Computed values

Within HSE06+D3, dibismuth triselenide (Bi2Se3) (space group P-3m1) is found to have a theoretical energy gap of 0.77 eV. As measured, Bi2Se3 (tetradymite, R-3m) has a band gap of 0.27 eV (298 K).

K2PdPt2Se4 (space group Fmmm) was studied in HSE, where its theoretical energy gap equals 1.33 eV.

Within HSE, Mg5Sb2Te2 (space group F-43m) is found to have a theoretical energy gap of 0.37 eV.

K2La2Ti3O10 (space group I4/mmm) was studied in HSE, where its theoretical energy gap equals 3.57 eV. In experiments on K2La2Ti3O10 (I4/mmm), the band gap is 3.6 eV.

Within r²SCAN, Fe2KS3 (space group Cmcm) is found to have a theoretical energy gap of 1.37 eV.

Within r2SCAN+rVV10, Br2Fr2ORb2 (space group P-62m) is found to have a theoretical energy gap of 1.15 eV.

As2SSe2 (space group Cm) was studied in HSE06+D3, where its theoretical energy gap equals 0.97 eV. When As2SSe2 (amorphous) is measured, the optical gap is 1.62 eV (298 K, glass; edge at 15% transmission, 0.178 cm thick (absorption about 8 cm-1), optical transmission).

Within GW (G₀W₀@r2SCAN), BF5HNa (space group Cc) (start: r²SCAN) is found to have a theoretical energy gap of 13.55 eV.

potassium tetraperoxoniobate(V) (K3Nb(O2)4) (space group I-42m) was studied in HSE, where its theoretical energy gap equals 4.63 eV.

Within r²SCAN, AuScZn (space group Cmcm) is found to have a theoretical energy gap of 0.00 eV.

B2P2Si (space group P1) (without spin polarization) was studied in r²SCAN, where its theoretical energy gap equals 1.00 eV.

BaAgAs (space group P63/mmc) was studied in HSE, where its theoretical energy gap equals 0.69 eV.